Formula; System; Method; Remark; Result
Ga2O3 in the amorphous state; "O atom (bonded to 3 Ga; 3.57 Å from the defect) at an O vacancy (charge +2; the missing O was bonded to 3 Ga; nearest metals Ga at 2.3 Å, Ga at 2.4 Å, Ga at 2.7 Å, Ga at 3.0 Å and Ga at 3.3 Å)"; DFT (r2SCAN); "not checked against measurements; a learned potential made the glass; without the cell's charged background, about 0.2 eV higher per unit of positive charge; with the core hole its sign may differ"; "O 1s XPS binding energy shift (initial-state approximation) referenced to the mean of all O sites in the defect-free film 0.98 eV; O 1s binding energy shift in the initial-state approximation, relative to the same atom without the defect 0.13 eV"
amorphous InGaZnO4 (cooled at 270 K/ps); "O atom (bonded to 1 In and 2 Zn; 3.49 Å from the defect) at interstitial H (charge +1; as a hydroxyl; nearest metals In at 2.4 Å, In at 2.6 Å, Zn at 2.8 Å, Zn at 2.8 Å and Ga at 2.8 Å)"; DFT (r2SCAN); "not checked against measurements; a learned potential made the glass; without the cell's charged background, about 0.2 eV higher per unit of positive charge; with the core hole its sign may differ"; "O 1s XPS binding energy shift (initial-state approximation) referenced to the mean of all O sites in the defect-free film -0.38 eV; O 1s binding energy shift in the initial-state approximation, relative to the same atom without the defect 0.16 eV"
a-InGaZnO (In:Ga:Zn = 5:1:6); "O atom (bonded to 4 In; 3.28 Å from the defect) at an O vacancy (charge 0; the missing O was bonded to 4 In; nearest metals In at 1.5 Å, In at 2.1 Å, In at 2.2 Å, In at 2.6 Å and Zn at 3.7 Å)"; DFT (r2SCAN); "not checked against measurements; a learned potential made the glass; with the core hole its sign may differ"; "O 1s XPS binding energy shift (initial-state approximation) referenced to the mean of all O sites in the defect-free film -0.05 eV; O 1s binding energy shift in the initial-state approximation, relative to the same atom without the defect -0.12 eV"
a-InGaZnO (In:Ga:Zn = 1:1:2); O atom (neighbours Ga at 1.84 Å (which has 5 O), Zn at 1.98 Å (4 O), In at 2.11 Å (5 O), In at 2.35 Å (6 O)), sample 3, generated by quenching, no defect introduced; DFT (r2SCAN); "not checked against measurements; a learned potential made the glass"; O 1s XPS binding energy shift (initial-state approximation) referenced to the mean of all O sites in the defect-free film -0.22 eV